DFT results

compound & symmetry & functional & result \\
\hline
monoclinic AgSbCl4 & C2/c, #15 & r²SCAN+rVV10 & electron mass (normal to the ab plane) 0.60 m_e; electron mass (along a) 2.6 m_e; electron mass (along b) 4.5 m_e \\
Sr3Co2RhO9 & C2 & r²SCAN+U shifted to the HSE06 gap & calculated onset above band gap 0.11 eV; onset of direct absorption at 10 per μm 1.43 eV; direct absorption at 589 nm 37 per μm; efficiency of an ideal solar cell 0.5 μm thick by direct absorption 26.3 % \\
cubic In3CrF6 & Fm-3m, #225 & r²SCAN+U & nearest neighbours (Cr–F) 1.92 Å; nearest neighbours (In–F) 2.53 Å \\
Pd13Tl9 & P-3m1 & r2SCAN & resistivity times mean free path along worst axis 25.9 ×10⁻¹⁶ Ω m² \\
tetragonal La2Ir4ZnP3 & P-4m2, #115 & r2SCAN & electrons per atom (filled shells, La 5d) 2.3; band centre from the Fermi level (filled shells, La 5d) -3.44 eV; electrons per atom (filled shells, La 4f) 0.2; band centre from the Fermi level (filled shells, La 4f) -2.32 eV; electrons per atom (filled shells, Ir 5d) 7.9; band centre from the Fermi level (filled shells, Ir 5d) -3.51 eV \\
tetragonal Fe2Rh4InGa & P4/mmm, #123 & r2SCAN & volume 14 Å³ per atom \\
monoclinic TaNb2W & P2/m, #10 & r2SCAN & interband ε2 (0.5 eV) 73; interband ε2 (0.75 eV) 29; interband ε2 (1 eV) 14; interband ε2 (1.25 eV) 12; interband ε2 (1.5 eV) 15; interband ε2 (2 eV) 20 \\
monoclinic KCoMnCl5 & C2/c, #15 & r²SCAN+U+rVV10 & formation energy -1.6 eV per atom \\